Simulation summary

TiTaNb2 in Pmmm, no. 47 / r2SCAN meta-GGA / energy of formation 0.04 eV/atom
Rh4Zn3Al in I4/mmm, no. 139 / SevenNet-l3i5 (machine-learned potential) / elastic constant C44 79.75 GPa / Poisson's ratio (Hill average) 0.366 / longitudinal speed of sound in a polycrystal 5.191 km/s / transverse speed of sound in a polycrystal 2.382 km/s / elastic Debye temperature 332.8 K
MgYZn4 in Immm, no. 71 / HISS / density of states within about 0.2 eV of the Fermi level 0.325 states/eV per atom
Te2P2S in R-3m, no. 166 / rVV10 / lowest optical phonon at the zone centre (negative if imaginary) -73.06 cm⁻¹
LaFeGa5 in P4/mmm, no. 123, on the lattice of ScFeGa5 / LDA (VWN) / density of states within about 0.2 eV of the Fermi level 0.441 states/eV per atom
α-VIr in Cmmm, no. 65, -1% uniaxial strain along [100] / WC (remark: doubtful: the average over energy may be far from the value at the Fermi level itself, and can even change the other way) / density of states within about 0.2 eV of the Fermi level 0.636 states/eV per atom
IrPt2Pd in P4/mmm, on the lattice of CoPt2Pd / r2SCAN meta-GGA / lowest optical phonon at the zone centre (negative if imaginary) 92.05 cm⁻¹
MoAl in Cm, no. 8 / BEEF-vdW / volume 15.5 Å³/atom